DFT results

H_i in a-In-Ga-Zn-O (In:Ga:Zn = 1:1:4), number of atoms: 156, sample index: 1
functional: r²SCAN + transition-state theory
remark: a learned potential made the glass; not checked against measurements
proton-to-deuteron diffusion coefficient ratio at 100 °C: 2.2
proton-to-deuteron diffusion coefficient ratio at 200 °C: 1.8
proton-to-deuteron diffusion coefficient ratio at 300 °C: 1.6

interstitial hydrogen in amorphous indium tin oxide (In:Sn = 5:1), number of atoms: 155, sample index: 5
functional: r²SCAN + transition-state theory
remark: a learned potential made the glass; not checked against measurements
proton-to-deuteron diffusion coefficient ratio at 100 °C: 1.8
proton-to-deuteron diffusion coefficient ratio at 200 °C: 1.7
proton-to-deuteron diffusion coefficient ratio at 300 °C: 1.6
proton-to-deuteron diffusion coefficient ratio at 400 °C: 1.6